First-principles data

formula; space group; system; functional; result
MoMg3O6; R3; Au on the Mg site (site 2 of 3), 8.33% Au; MGGAC; "total spin moment m_s of the cell 1.002 μB; highest spin magnetic moment among all atomic sites 0.542 μB"
CuYSrSe3(010); P21/m; 8.1 Å film; mTASK; calculated bandgap 2.66 eV